Calculated properties

Task: estimate the PBEsol result for a neutral Al_Nb center (next to 1 Al, 8 Co and 5 Nb) in tetragonal Nb-Ru-Co-Al compound NbRuCoAl [P4mm] (48-atom cell, μi = μi(pure element)) (remark: not the ground state).
Answer: E_f -1.0 eV

Task: estimate the WC result for the (100) facet of tetragonal Sr-Cu-Ga-Al compound SrCuGa2Al [I-4m2] (film thickness 10.5 Å).
Answer: work function φ 3.7 eV

Task: estimate the vdW-DF2 result for monoclinic Ti2Si3Ge [C2] (remark: doubtful: it includes the strain energy of another functional's geometry).
Answer: heat of formation -0.1 eV per atom

Q: What does PBEsol give for the (100) facet of tetragonal Sc-Zn-Al compound Sc2ZnAl2 [P4/mbm] (film thickness 6.5 Å)?
A: The surface energy γ is 1.6 J/m^2.

Q: What does TM give for a neutral He interstitial in BaRhO6I [P312] (27-atom cell)?
A: The calculated maximum bandgap in the neighbourhood of the Fermi energy is 1.940 eV and the calculated HOMO-LUMO gap is 1.940 eV.

Task: estimate the r2SCAN result for the (11-20) facet of rhombohedral TiVC (titanium vanadium carbide) [R3m] (film thickness 6.0 Å).
Answer: near-Fermi-level density of states (DOS, window half-width ≈ 0.2 eV) 0.700 states/eV per atom

Task: estimate the r2SCAN+D3(BJ) result for a free-standing 2D crystal of rhombohedral SnMgSi2O6 [R3] (1-layer slab).
Answer: CBM effective mass 1.02 m0

Task: estimate the r2SCAN+D3(BJ) result for an As_S center (site 2 of 5) in monoclinic W2Nb2S5Se3 [Pm] (on 1 of 10 sublattice sites).
Answer: a-axis length 5.727 angstrom, lattice parameter b 3.307 angstrom, cell length c 12.54 angstrom, average of the 3 shortest interatomic distances from the doping site 2.550 angstrom and ΔV_atom/V_atom 0.623 %

Task: estimate the r2SCAN+SOC result for the (100) surface of BaPd2Ag4 [I4/mmm] (10.5 Å film) (remark: doubtful: it includes the strain energy of another functional's geometry).
Answer: surface energy γ 0.8 J/m^2

Q: What does MS0 give for the (11-20) surface of Ni2Cu2Al3 [R3m] (6.7 Å film)?
A: The near-Fermi-level density of states (DOS, window half-width ≈ 0.2 eV) is 0.649 states/eV per atom.

Q: What does r2SCAN give for a neutral Sr vacancy in SrMg2In6 [Immm] (36-atom cell)?
A: The near-Fermi-level density of states (DOS, window half-width ≈ 0.4 eV) is 0.354 states/eV per atom.

Task: estimate the r2SCAN result for a Cd_Al center (site 1 of 3) in tetragonal Ru-Cu-Al compound Ru7CuAl6 [P4/mmm] (8.33% Cd substitution).
Answer: near-Fermi-level density of states (DOS, window half-width ≈ 0.4 eV) 0.891 states/eV per atom

Q: What does PBEsol give for tetragonal Ba-Pt-Ga-Sn compound BaPtGaSn2 [I4mm]?
A: The stiffness matrix element C33 is 113.8 GPa, the stiffness matrix element C44 is 36.26 GPa and the νH is 0.286.

Q: What does SCAN+rVV10 give for rhombohedral GaGeSe [R-3m]?
A: The CBM effective mass is 0.09 m0.

Task: estimate the rev-vdW-DF2 result for Sn substituting for As (next to 3 Se) in As2SSe2 [P-1] (1 in 12) (remark: doubtful: it includes the strain energy of another functional's geometry).
Answer: energy of substitution -0.3 eV

Task: estimate the PBEsol result for a Co_Ga center (4-fold site) in monoclinic Ga4VO8 (gallium vanadium oxide) [C2/m] (on 1 of 8 sublattice sites).
Answer: energy of substitution 2.9 eV

Task: estimate the vdW-DF-C09 result for tetragonal CaSrSO [I4_1md].
Answer: average volume per atom 20 Å^3/atom

Q: What does SevenNet-0 (machine-learned potential) give for the (110) facet of tetragonal Mg-La compound Mg8La [I4/mmm] (film thickness 13.6 Å)?
A: The surface energy γ is 0.6 J/m^2.

Task: estimate the HSE06 result for a neutral v_Ni center in tetragonal Pd3NiS4 (palladium nickel sulfide) [P4_2/m] (periodic cell with 32 atoms).
Answer: calculated maximum bandgap in the neighbourhood of the Fermi energy 0.399 eV, calculated HOMO-LUMO gap 0.000 eV and largest local magnetic moment (spin contribution) 0.000 μB

Task: estimate the HISS result for the (110) surface of Sc5CN4 [I4/m] (10.1 Å film) (remark: doubtful: it includes the strain energy of another functional's geometry).
Answer: surface energy γ 2.1 J/m^2

Task: estimate the PBEsol result for a neutral Co vacancy (next to 12 Co) in TaCo7 [Fm-3m] (32-atom cell).
Answer: near-Fermi-level density of states (DOS, window half-width ≈ 0.4 eV) 1.176 states/eV per atom, degree of spin polarisation around EF -50.52 % and largest local magnetic moment (spin contribution) 1.904 μB

Q: What does HSE06 give for a neutral V vacancy (site 3 of 3) in V6WMo [P4/mmm] (32-atom cell)?
A: The near-Fermi-level density of states (DOS, window half-width ≈ 0.4 eV) is 0.984 states/eV per atom.

Task: estimate the SevenNet-0 (machine-learned potential) result for tetragonal Y-Pd-Au-Ag compound YPdAuAg [I-4m2] (remark: doubtful: it relaxed to a cell whose proportions differ from the given one's by over 8%; without LO-TO splitting).
Answer: highest phonon wavenumber at q = 0 (without LO–TO splitting) 144 1/cm

Q: What does HSE06 give for the (101) surface of Nb2MoGa2 [P4/mbm] (6.2 Å film)?
A: The near-Fermi-level density of states (DOS, window half-width ≈ 0.2 eV) is 0.419 states/eV per atom.